DFT results

Compound & Space group & Method & Result \\
\hline
Sc$_4$RhCu$_3$ & P4/mmm, no. 123 & r2SCAN meta-GGA & N(E) within ~0.2 eV of E$_F$ 0.676 states/eV per atom; Voigt–Reuss–Hill shear modulus 39.62 GPa; Young's modulus (Voigt–Reuss–Hill average) 105.7 GPa; C$_{11}$ 142.9 GPa; C$_{12}$ 94.60 GPa; C$_{13}$ 82.99 GPa \\
SrCu2PF8 & P-1 & r2SCAN meta-GGA & volume 14 A^3/atom \\